* 3-layer stack of BN in Ab Ca Ab stacking, atomic planes listed from the bottom, A/B/C for anions and a/b/c for cations: rev-vdW-DF2 (remark: not checked against measurements) spacing between the facing atomic planes of layers 1 and 2 (from the bottom) 3.270 Å, spacing between the facing atomic planes of layers 2 and 3 (from the bottom) 3.270 Å
* a-In–Ga–Zn–O with cation ratio In:Ga:Zn = 2:2:1, O atom (bonded to 1 In, 2 Ga and 1 Zn; 3.29 Å from the defect) at interstitial H (charge -1; as H on metal; nearest metals Zn at 1.6 Å, In at 2.0 Å, In at 3.3 Å, Ga at 3.4 Å and In at 3.6 Å): HSE06 on r²SCAN geometries (remark: such values missed their lab check; a learned potential made the glass; usually not the lowest form at this charge; includes a lasting rearrangement of the glass) quadrupole coupling C_Q of ¹⁷O 3.23 MHz